DFT results

r2SCAN+rVV10 gives Ti-doped antipolar orthorhombic Pbca ZrO2 with 6.25% of the cation sites occupied by Ti (lattice-matched to the polar phase's (001) plane under -1% biaxial strain, own minimum-energy orientation, cation disorder from a single Zr30Ti2O64 SQS) a CN_eff(Ti) of 6.4, a mean interatomic distance from Ti to its bonded neighbors of 2.041 angstrom, a CN_eff(Zr) of 6.8, a mean interatomic distance from Zr to its bonded neighbors of 2.142 angstrom, a CN_eff(O) of 3.4 and a mean interatomic distance from O to its bonded neighbors of 2.132 angstrom.
r2SCAN+rVV10 predicts that Hf0.5Zr0.5O2:Ti (Pca2₁, Ti on 6.25% of cation sites) ((111) film, +3% epitaxial strain, one Hf15Zr15Ti2O64 SQS supercell) has a CN_eff(Ti) of 5.5, a mean interatomic distance from Ti to its bonded neighbors of 1.975 angstrom, a CN_eff(Hf) of 6.3, a mean interatomic distance from Hf to its bonded neighbors of 2.125 angstrom, a CN_eff(Zr) of 6.4 and a mean interatomic distance from Zr to its bonded neighbors of 2.145 angstrom.
r2SCAN+rVV10 gives rutile TiO2 with 2 Al_Ti and 1 V_O per 16-f.u. cell (lowest arrangement found, (101) film strained 50% of the way to the lattice of IrO2, space group Cm) (remark: not checked against measurements; the rutile cell can't hold a distortion that may lower it; functionals give different space groups; for one orientation of the dopants) a CN_eff(Ti) of 5.6, a greatest distance of any Ti atom from its ideal site of 0.39 angstrom and a greatest distance of any O atom from its ideal site of 0.18 angstrom.
r2SCAN+rVV10 gives perovskite CaTiO3 with 2 Al for Ti and 1 O vacancy in 8 formula units (lowest arrangement found, stress-free, space group P1) (remark: not checked against measurements) a CN_eff(Ti) of 6, a greatest distance of any Ti atom from its ideal site of 0.05 angstrom, a ⟨Al–X⟩ bond length of 1.841 angstrom, a minimum first-shell bond length R_min of Al of 1.752 angstrom, a CN_eff(Al) of 4.9 and a greatest distance of any Al atom from its ideal site of 0.19 angstrom.